Calculated properties

Ag4CuIn (Cm) | r2SCAN+D3(BJ) | near-Fermi-level density of states (DOS, window half-width ≈ 0.4 eV) 0.263 states/eV per atom
La2Ir3CuAl4 (C222), neutral Cu-on-Al antisite (site 1 of 3), 30-atom cell | rev-vdW-DF2 | near-Fermi-level density of states (DOS, window half-width ≈ 0.4 eV) 0.624 states/eV per atom
B2 VRu (Pm-3m), Lu substituting for V, 6.25% Lu | LDA | near-Fermi-level density of states (DOS, window half-width ≈ 0.4 eV) 1.390 states/eV per atom
Hf2ZrIr9 (P4/mmm), Pd replacing Ir (Pd(Ir)) (site 3 of 4), 11.1% Pd-doped | r²SCAN | near-Fermi-level density of states (DOS, window half-width ≈ 0.4 eV) 0.652 states/eV per atom
CdGeP2 (cadmium germanium phosphide) (Cm) | optB88-vdW | near-Fermi-level density of states (DOS, window half-width ≈ 0.4 eV) 0.250 states/eV per atom
Mg2TaPd9 (P4/mmm), neutral Pd monovacancy (V(Pd)) (site 3 of 4), 24 atoms per supercell | GGA-PBEsol | near-Fermi-level density of states (DOS, window half-width ≈ 0.4 eV) 0.670 states/eV per atom
Fr2ZnF5 (P4/mmm), neutral F monovacancy (V(F)) (5-fold site), 32 atoms per supercell | SCAN+rVV10 | near-Fermi-level density of states (DOS, window half-width ≈ 0.4 eV) 0.551 states/eV per atom
HfRuCoAl (F-43m), Ga replacing Al (Ga(Al)), 1 of 8 replaced | r2SCAN+SOC | near-Fermi-level density of states (DOS, window half-width ≈ 0.4 eV) 0.165 states/eV per atom
Ge8SiC (Imm2), Sb replacing Si (Sb(Si)), 1 of 5 replaced | r2SCAN+rVV10 | near-Fermi-level density of states (DOS, window half-width ≈ 0.4 eV) 0.106 states/eV per atom
Ca5In2 (C2/c), Hg replacing In (Hg(In)), 1 of 8 replaced | vdW-DF3-opt1 | near-Fermi-level density of states (DOS, window half-width ≈ 0.4 eV) 0.738 states/eV per atom
CoPtNi2Al4 (I4/mmm), neutral Pt-on-Ni antisite, 32-atom cell | HSE06 | near-Fermi-level density of states (DOS, window half-width ≈ 0.4 eV) 0.186 states/eV per atom | near-E_F spin polarization 16.77 % | net spin magnetic moment per cell 8.253 Bohr magnetons | highest spin magnetic moment among all atomic sites 1.614 Bohr magnetons
MoSi2-type Au2Al (I4/mmm), Sb substituting for Al, 1 in 9 | v2-sregTM | near-Fermi-level density of states (DOS, window half-width ≈ 0.4 eV) 0.273 states/eV per atom
La2Fe2GeSi (P4mm) | r²SCAN | near-Fermi-level density of states (DOS, window half-width ≈ 0.4 eV) 0.824 states/eV per atom
Hf2Fe2Zn (P4/mbm), Co substituting for Fe, 1 in 12 | HSE06 | near-Fermi-level density of states (DOS, window half-width ≈ 0.4 eV) 0.503 states/eV per atom | near-E_F spin polarization 10.56 % | highest spin magnetic moment among all atomic sites 2.502 Bohr magnetons
Co3PdNi4 (Pm), Rh replacing Co (Rh(Co)) (next to 6 Co, 5 Ni and 1 Pd), 1 of 12 replaced | HSE06 (remark: doubtful: the cells may be in different spin or electronic states, so their differences needn't come from the stated change) | near-Fermi-level density of states (DOS, window half-width ≈ 0.4 eV) 0.288 states/eV per atom | near-E_F spin polarization -26.98 % | net spin magnetic moment per cell 36.16 Bohr magnetons | highest spin magnetic moment among all atomic sites 2.204 Bohr magnetons
Fe6GaSi (P4/mmm), In substituting for Ga, 1 in 4 | r²SCAN | near-Fermi-level density of states (DOS, window half-width ≈ 0.4 eV) 0.729 states/eV per atom | near-E_F spin polarization -44.75 % | net spin magnetic moment per cell 54.18 Bohr magnetons | highest spin magnetic moment among all atomic sites 2.616 Bohr magnetons
Hf3Zr3In (P6_3/m), Pb replacing In (Pb(In)), 1 of 4 replaced | HSE06 | near-Fermi-level density of states (DOS, window half-width ≈ 0.4 eV) 0.700 states/eV per atom
Ta4GaC3 (P63/mmc), Si substituting for Ga, 16.7% Si | r2SCAN+D3(BJ) | near-Fermi-level density of states (DOS, window half-width ≈ 0.4 eV) 0.311 states/eV per atom
W2Rh9Zn (P4/mmm), Pd replacing Rh (Pd(Rh)) (site 4 of 4), 5.56% Pd-doped | r2SCAN-L | near-Fermi-level density of states (DOS, window half-width ≈ 0.4 eV) 0.774 states/eV per atom
CaScPt2Al (I-4m2), neutral Al-on-Ca antisite, 25-atom cell | HSE12 | near-Fermi-level density of states (DOS, window half-width ≈ 0.4 eV) 0.367 states/eV per atom
SrZn2Al6 (P4/mmm) | r²SCAN (remark: doubtful) | near-Fermi-level density of states (DOS, window half-width ≈ 0.4 eV) 0.382 states/eV per atom
NbMoSn4 (I4/mcm) | OFR2 | near-Fermi-level density of states (DOS, window half-width ≈ 0.4 eV) 0.597 states/eV per atom
In7N6As (P1) | SG4 | near-Fermi-level density of states (DOS, window half-width ≈ 0.4 eV) 0.064 states/eV per atom
TaSn3SSe7 (Pm), Bi replacing Se (Bi(Se)) (site 7 of 7), 14.3% Bi-doped | rev-vdW-DF2 (remark: doubtful: the average over energy may be far from the value at the Fermi level itself, and can even change the other way) | near-Fermi-level density of states (DOS, window half-width ≈ 0.4 eV) 0.279 states/eV per atom